Calculated properties

hexagonal CuSn₃Zr₅ in P6₃/mcm, r2SCAN lattice parameters and atomic positions / HSE06 + Boltzmann transport with a constant mean free path (remark: the same calculation in r2SCAN missed its lab check; may not be converged; so anisotropic that a polycrystal's value can lie far from the mean) / apparent carrier concentration from the magnitude of the mean Hall coefficient at 295 K 1.89 ×10²² cm⁻³ / Hall mobility at 295 K normalized to a 1 nm mean free path 1.60 cm²/Vs
self-trapped holes (a peroxide at charge +2) in amorphous In-Zn oxide (In:Zn = 1:3), on atoms within a few Å of an O site at the top of the valence band, originally bonded to Zn at 1.93 Å, Zn at 2.03 Å, In at 2.09 Å / DD-PBE0 (remark: a learned potential made the glass; not checked against measurements, and a related check on crystals missed; a single hole may be bound too weakly; one site in one model) / effective correlation energy U_eff -0.54 eV
isolated Ru atom on pristine W₂N(001) (tetragonal, prototype β-Mo₂N), without surface reaction / DFT (PBEsol) (remark: the same calculation in r2SCAN+rVV10 missed its lab check; rests on an intact structure that is metastable against reacting with the surface; the surface is metastable, as it has a lower form) / E_bind vs. free atom (> 0 if bound) 6.62 eV
isolated neutral Zn–Se atom pair, spin-polarized (unrestricted), lowest state found / scalar-relativistic Hartree-Fock (remark: unlike r2SCAN's) / net unpaired electron count at an internuclear distance of 2 Å 2 / net unpaired electron count at an internuclear distance of 2.2 Å 2
the reaction CHOH* → CH* + OH* on Al-terminated RuAl(100) / RPBE//rev-vdW-DF2 / energy barrier for the surface reaction from the adsorbed initial state 0.03 eV
amorphous Al₂O₃ film surface with an areal OH density of 7.2/nm², aniline adsorbed, 10 Pa gas pressure, 1.11 nm² cell / transition-state theory on HSE06-D3(BJ)//r²SCAN+rVV10 (remark: not checked against measurements; one patch of a glass that a learned potential made; the slab has a lower form) / log10 of the equilibrium site occupancy (fraction of sites) by the intact molecule at 250 °C, neglecting reactions -0.6
(110) ZnF₂ surface, reaction Zn(OCH3)* + F* + CH3OH(g) → Zn(OCH3)2* + HF(g) at a top Zn atom (originally bonded to 5 F), in-plane supercell area: 1.65 nm2 / HSE06-D3(BJ)//r²SCAN+rVV10 (remark: not checked against measurements) / ΔE_uptake of the ligand 0.18 eV
amorphous InGaZnO4 of low density (4.75 g/cm³), O atom (neighbours Ga at 1.80 Å (which has 4 O), In at 2.17 Å (5 O), In at 2.29 Å (5 O)), defect-free, quenched sample 6 / DFT (r2SCAN) (remark: not checked against measurements; a learned potential made the glass) / O 1s binding energy shift in the initial-state approximation, relative to the O mean in the pristine film -0.28 eV
polar o-HfO₂ (Pca21) with 12.5% Y on the cation sublattice in adjacent-site clusters and 3.12% compensating vacancies on the O sublattice, fully relaxed (zero stress), Hf₂₈Y₄O₆₂ supercell, single ferroelectric domain, Voigt axes 1 ∥ long lattice vector and 3 ∥ P counted from fluorite / DFT (PBEsol) (remark: not checked against measurements) / 31 component of the piezoelectric strain tensor d 3.8 pm/V / 32 component of the piezoelectric strain tensor d -4.7 pm/V / 15 component of the piezoelectric strain tensor d 5.0 pm/V / 24 component of the piezoelectric strain tensor d 12.2 pm/V
WS₂ (5 ML, AbA BcB AbA CaC AcA stacking), stacking order: bottom → top, anions: uppercase / r²SCAN+rVV10 / lattice constant (fixed at the monolayer value) 3.173 Å
CF₄* on Ru(0001) / r²SCAN+rVV10//rev-vdW-DF2 (remark: the same calculation in rev-vdW-DF2 missed its lab check) / binding energy to the surface (negative if bound) -0.23 eV / ΔEf (vs. HF(g), CH₄(g), H₂(g)) 2.30 eV
Sr-doped monoclinic ZrO₂ (P21/c) with Sr on 3.12% of cation sites and charge-compensating vacancies on 1.56% of O sites, on a (001) polar-phase template at -1% epitaxial strain, in its own energetically favored orientation, one Zr₃₁SrO₆₃ quasirandom configuration / r²SCAN+rVV10 / monoclinic β angle 98.0 ° / volume per cation 34.60 Å3 / average biaxial film stress σf (compressive negative) -5.0 GPa
hydroxylated (-111) surface of monoclinic HfO₂ with 2.3 terminal and 2.3 bridging OH groups per nm², surface O atom (bonded to Hf, and to Si of the adsorbate; accepting an H bond from O; level with the adsorbate-free surface's top heavy atom) beside the adsorbed product of the step O-H* + Si2Cl6 → O-Si(SiCl3)Cl2* + HCl (SiCl3 = trichlorosilyl), surface concentration Γ = 0.76 nm⁻² / r²SCAN+rVV10 (remark: the product may have lower forms) / O–Hf bond length 2.05 Å / d(O–Si_ads) 1.64 Å / H-to-acceptor distance in the hydrogen bond received from oxygen 1.93 Å
gas-phase electron-impact dissociative ionization OsOCl₂ + e⁻ → O⁺ + OsCl₂ + 2e⁻ / r²SCAN-D4//ωB97X-D3(BJ) (remark: not checked against measurements) / thermochemical threshold at 0 K 19.91 eV
elementary step CH₂C(C)CH₂* → CH₂CCH₂* + C* on the Mo/N termination of β-Mo₂N(001) / rev-vdW-DF2 / transition-state C–C bond length for the bond being broken 2.29 Å / abs(ν_imag) at the TS, rigid slab 215 cm^-1 / Q_ads^TS (Bader, net) -1.70 e / ZPE difference between transition state and initial state -0.13 eV
isolated neutral Se–Te atom pair, lowest state identified, atoms colliding head-on, vs. initial relative kinetic energy / scalar-relativistic PBE0 (remark: not checked against measurements) / turning-point distance for a collision energy of 1 eV 1.881 Å / turning-point distance for a collision energy of 3 eV 1.815 Å / turning-point distance for a collision energy of 10 eV 1.666 Å / turning-point distance for a collision energy of 30 eV 1.457 Å / turning-point distance for a collision energy of 100 eV 1.172 Å / turning-point distance for a collision energy of 300 eV 0.918 Å
tetragonal P42/nmc ZrO₂ with Y substituting 18.8% of the cation sites and charge-compensating vacancies on 4.69% of the O sites, zero pressure, one Zr₂₆Y₆O₆₁ SQS / DFT-LDA (remark: the same calculation in r2SCAN+rVV10 missed its lab check; the tetragonal cell is distorted, and is tetragonal only on average; nearer to cubic than to tetragonal) / mean static dielectric constant at fixed strain 30.7 / smallest eigenvalue of the static εr tensor at zero strain change 28.3 / intermediate principal low-frequency dielectric constant at constant strain, ionic plus electronic 29.6 / greatest principal value of the static relative permittivity tensor at zero strain change 34.2
a shorted capacitor of polar (Pca21) Hf0.5Zr0.5O2 (001) between W(110) electrodes, 8 cation planes thick, ordered alloy, bcc W strained to fit the film, abrupt single-domain model, polarization counted from cubic fluorite, with 1 O removed for each outermost cation at its top interface / RPBE on r²SCAN+rVV10 geometries (remark: not checked against measurements; such voltages were far off in lab checks, mostly with the wrong sign) / built-in voltage Vbi (top minus bottom electron barrier, D = 0) -0.63 V
amorphous SiO₂ film surface with an areal OH density of 4.1/nm², reaction O-H* + benzaldehyde → O-(benzaldehyde·H)*, 10 Pa gas pressure, 1.45 nm² cell / transition-state theory on ωB97M-V//r²SCAN+rVV10 (remark: r2SCAN+rVV10 missed its lab check on sticking probabilities; one patch of a glass that a learned potential made; the product can fall back, so it assumes a further step that takes 1 s; the slab has a lower form) / log10 of the net rate per site in s⁻¹ at 150 °C, ignoring competing reactions -6.1 / log10 of the net rate per site in s⁻¹ at 250 °C, ignoring competing reactions -6.8 / log10 of the net rate per site in s⁻¹ at 350 °C, ignoring competing reactions -8.1 / log10 of the net rate per site in s⁻¹ at 450 °C, ignoring competing reactions -9.1
OH overlayer on NiSi(010) (mixed Ni/Si termination, b < a < c), periodic surface cell of 1.16 square nanometres / RPBE//rev-vdW-DF2 (remark: not checked against measurements; the surface itself rearranges) / E_form per adsorbate (mean, 8.7 nm⁻², reference states H₂O(g), H₂(g)) -0.75 eV / E_form per adsorbate (mean, 10.4 nm⁻², reference states H₂O(g), H₂(g)) -0.59 eV / E_form per adsorbate (mean, 12.1 nm⁻², reference states H₂O(g), H₂(g)) -0.47 eV
a-SiBCN containing 8 at.% H (Si₂₈B₂₄N₅₄C₈H₁₀ cell), reaction Si-N + H2 → Si-H + H-N of one molecule with one Si-N bond, single representative site, r(Si–N) = 1.74 Å, 4 N on the attacked Si, 1 B + 2 Si on the leaving N, angles to the bond 116°/121° / r²SCAN on r²SCAN+rVV10 geometries (remark: not checked against measurements; the glass is a bond-switching model; other bonds change too; this glass's gap and easiest reactions may be those of defects) / relative energy ΔE of the reactant complex (free gas + empty glass = 0) 0.55 eV
gas-phase release of a singly charged oxygen cation from MoO₂⁺ to form MoO / ωB97M-V//ωB97X-D3(BJ) (remark: not checked against measurements) / 0 K dissociation energy 11.41 eV
CuAl2 in I4/mcm, interstitial B, under 1 bar each of B2H6 and H2, if no compound forms / PBEsol on rescaled r²SCAN geometries (remark: not checked against measurements; beyond the dilute limit, so only a formal value) / log₁₀ solubility of B (B/host atomic ratio) at 800 °C 0.8
free pair of neutral bromine atoms, pair energy minus the sum of the isolated-atom energies, lowest state found / scalar-relativistic ωB97M-V (remark: not checked against measurements) / interatomic potential at 0.3 Å 7901.6 eV / interatomic potential at 0.35 Å 5323.0 eV / interatomic potential at 0.4 Å 3715.8 eV / interatomic potential at 0.45 Å 2647.4 eV / interatomic potential at 0.5 Å 1950.0 eV / interatomic potential at 0.6 Å 1099.3 eV
tBuNH2 adsorbed on hydroxylated anatase TiO2(001), with 4.7 terminal OH per nm², adsorbed as the whole molecule, 0.78 per square nanometre / r²SCAN+rVV10 (remark: not checked against measurements; the real surface's reconstruction is left out; at best metastable, as a reacted form is lower in r2SCAN+rVV10) / ΔE_ads (negative means binding) -1.18 eV
MgO in Fm-3m, interstitial H, charge -1 / DFT (PBEsol) / radial distance R of the 4 nearest Mg atoms from H 1.77 Å / force constant k of the H–Mg stretch (4 nearest Mg atoms) 4.5 eV/Å² / radial distance R of the 4 nearest O atoms from H 2.08 Å / force constant k of the H–O stretch (4 nearest O atoms) 4.6 eV/Å²
one Sn atom on free-standing graphene with a divacancy whose 4 rim atoms each carry one H / HSE06+rVV10 on r²SCAN+rVV10 geometries (remark: not checked against measurements) / energy barrier for passing through the monolayer from the landing site 2.90 eV
NiAs-type RhBi in P63/mmc, r2SCAN structure / r²SCAN with spin–orbit coupling (remark: the lattice has imaginary phonons at 295 K in one or more functionals) / average Fermi velocity 6.79 ×10⁵ m/s
Pca2₁ Hf₀.₅Zr₀.₅O₂ with 6.25% Be on cation sites, compensated by vacancies on 3.12% of O sites, zero pressure, one Hf₁₅Zr₁₅Be₂O₆₂ SQS / DFT (PBEsol) / mean static dielectric constant at fixed strain 24.5 / κ along the long axis a (static, fixed strain) 20.6 / static relative permittivity εr along the b axis at constant strain 25.5 / εc at fixed strain (static, polar axis) 27.3
isolated neutral S–Zn atom pair, lowest state identified, atoms colliding head-on, vs. initial relative kinetic energy / scalar-relativistic CCSD(T) (remark: not checked against measurements) / turning-point distance for a collision energy of 1 eV 1.663 Å / turning-point distance for a collision energy of 3 eV 1.568 Å / turning-point distance for a collision energy of 10 eV 1.390 Å / turning-point distance for a collision energy of 30 eV 1.168 Å / turning-point distance for a collision energy of 100 eV 0.902 Å / turning-point distance for a collision energy of 300 eV 0.693 Å
aqueous cleavage of the Si-H bond of SiH(SiH3)2-H (a cluster model of silicon) by F⁻ with NH4⁺, 1 M pre-complexed etchant, +3 explicit H2O, associative route / ωB97M-V/C-PCM//B3LYP-D4 (remark: this method missed its lab check) / largest free energy barrier at 25 °C measured from the reactants or any preceding minimum 103.8 kJ mol⁻¹ / lg(k/s⁻¹) per bond from Eyring theory at 25 °C and c(preassociated etchant) = 1 mol/L -5.4
polar orthorhombic (Pca21) ZrO2 with Al on 6.25% of the cation sites, Y on 6.25% of the cation sites and compensating vacancies on 3.12% of the O sites, stress-free, one quasi-random Zr28Al2Y2O62 cell, single domain, axis 1 the long one and 3 along the polarization as counted from fluorite / DFT (r2SCAN) (remark: not checked against measurements; a more distorted form of the stress-free polar phase is lower) / C11 284 GPa / C22 359 GPa / C33 345 GPa / C23 121 GPa / C13 91 GPa / C12 120 GPa